DFT results

Q: What does MACE-MPA-0 (machine-learned potential) give for the (11-20) surface of Ca4Sb2Se in P-6m2 (5.0 Å film)?
A: The γ_surf is 0.46 J m-2.

Q: What does DFT-r2SCAN give for the (11-20) surface of Cd5S3SeTe in R3m, #160 (t_film = 6.4 Å)?
A: The γ_surf is 0.38 J m-2.

Q: What does DFT-r2SCAN give for the (100) surface of LaBC in I4mm, #107 (t_film = 8.0 Å)?
A: The γ_surf is 0.83 J m-2.

Task: estimate the revPBE result for the (11-20) surface of ordered Cs0.5Rb0.5I in R-3m, #166 (t_film = 8.1 Å) (remark: doubtful: it includes the strain energy of another functional's geometry).
Answer: γ_surf 0.16 J m-2

Q: What does PET-OMAD-S (machine-learned potential) give for the (100) surface of Ti2CSi in Imm2 (4.4 Å film)?
A: The γ_surf is 2.34 J m-2.

Q: What does DFT-PBEsol give for the (100) surface of ordered Ga0.2Al0.8P in I-4, #82 (t_film = 13.1 Å) (remark: doubtful: it includes the strain energy of another functional's geometry)?
A: The γ_surf is 1.61 J m-2.

Q: What does PET-OMAD-S+D3(BJ) (machine-learned potential) give for the (010) surface of Cd3HgS2Se2 in Cm, #8 (t_film = 6.5 Å)?
A: The γ_surf is 0.54 J m-2.

Task: estimate the PET-OMAD-S+D3(BJ) (machine-learned potential) result for the (10-10) surface of wurtzite ZnS (t_film = 13.1 Å).
Answer: γ_surf 0.75 J m-2

Q: What does DFT-PBEsol give for the (111) surface of La3Mg in Pm-3m, #221 (t_film = 14.5 Å)?
A: The γ_surf is 0.85 J m-2.

Task: estimate the DFT-PBE result for the (11-20) surface of WC-type NbN in P-6m2 (8.9 Å film).
Answer: γ_surf 2.86 J m-2

Task: estimate the MEAM (force field) result for the (010) surface of MoPt2-type VNi2 (t_film = 7.1 Å).
Answer: γ_surf 2.53 J m-2

Q: What does DFT-PBEsol give for the (11-20) surface of Li2TaNbO6 in R-3, #148 (t_film = 7.7 Å)?
A: The γ_surf is 1.24 J m-2.

Task: estimate the DFT-PBEsol result for the (11-20) surface of PtSeTe in P3m1 (9.8 Å film).
Answer: γ_surf 0.95 J m-2

Task: estimate the PBE+D3(BJ) result for the (111) surface of pyrite-type MgTe2 (t_film = 8.2 Å) (remark: doubtful: it includes the strain energy of another functional's geometry).
Answer: γ_surf 0.88 J m-2

Q: What does PET-OMat-S (machine-learned potential) give for the (100) surface of β-tin-type InSb in I-4m2, #119 (t_film = 9.0 Å)?
A: The γ_surf is 0.31 J m-2.

Q: What does WC give for the (001) surface of PdSi in Pmmn, #59 (t_film = 10.0 Å) (remark: doubtful: it includes the strain energy of another functional's geometry)?
A: The γ_surf is 1.20 J m-2.

Task: estimate the DFT-PBEsol result for the (110) surface of TiWAgCu2 in I4mm, #107 (t_film = 7.7 Å).
Answer: γ_surf 1.98 J m-2

Task: estimate the PET-OMat-S (machine-learned potential) result for the (110) surface of CsCl-type MnRh (t_film = 8.5 Å).
Answer: γ_surf 1.94 J m-2

Q: What does MACE-MPA-0 (machine-learned potential) give for the (100) surface of IrPtO4 in Cmmm, #65 (t_film = 9.7 Å)?
A: The γ_surf is 0.88 J m-2.

Q: What does DFT-PBE give for the (001) surface of Ti in Fm-3m, #225 (t_film = 14.2 Å) (remark: doubtful: it includes the strain energy of another functional's geometry)?
A: The γ_surf is 1.60 J m-2.
In experiments on Ti (phase not stated), the mean surface energy is 1.69 J/m² (at melting point).

Task: estimate the MACE-MPA-0 (machine-learned potential) result for the (010) surface of monoclinic HfO2 (t_film = 10.4 Å).
Answer: γ_surf 2.38 J m-2

Q: What does DFT (LDA) give for the (010) surface of InAl3AsBi3 in Cm, #8 (t_film = 4.4 Å) (remark: doubtful: it includes the strain energy of another functional's geometry)?
A: The γ_surf is 0.45 J m-2.

Q: What does DFT-PBEsol give for the (11-20) surface of Al2PAs in R3m (17.9 Å film) (remark: doubtful: it includes the strain energy of another functional's geometry)?
A: The γ_surf is 0.88 J m-2.

Task: estimate the DFT-PBE result for the (010) surface of NbPt2 in Immm, #71 (t_film = 9.9 Å).
Answer: γ_surf 2.66 J m-2

Q: What does SevenNet-l3i5 (machine-learned potential) give for the (110) surface of MnCuZn2 in P4/mmm, #123 (t_film = 7.7 Å)?
A: The γ_surf is 1.21 J m-2.

Task: estimate the MACE-MPA-0 (machine-learned potential) result for the (100) surface of HfNi2GaAs in I4mm, #107 (t_film = 7.6 Å).
Answer: γ_surf 1.13 J m-2

Q: What does DFT-r2SCAN give for the (100) surface of NaFeAs in P4/nmm, #129 (t_film = 9.8 Å) (remark: doubtful: it includes the strain energy of another functional's geometry)?
A: The γ_surf is 1.13 J m-2.

Q: What does DFT-r2SCAN give for the (001) surface of Na4ZnCdS4 in I222, #23 (t_film = 21.8 Å)?
A: The γ_surf is 0.35 J m-2.

Task: estimate the DFT-PBEsol result for the (001) surface of Ni3Sn2Sb2 in C2/m, #12 (t_film = 10.2 Å).
Answer: γ_surf 0.86 J m-2

Q: What does EAM (force field) give for the (010) surface of Fe2Co in Fmmm (7.9 Å film)?
A: The γ_surf is 1.66 J m-2.

Task: estimate the DFT-PBEsol result for the (110) surface of RuNiAl2 in P4/mmm, #123 (t_film = 4.2 Å).
Answer: γ_surf 2.31 J m-2

Q: What does DFT-PBE give for the (010) surface of WSiGe in Cmmm, #65 (t_film = 11.9 Å) (remark: doubtful: it includes the strain energy of another functional's geometry)?
A: The γ_surf is 1.68 J m-2.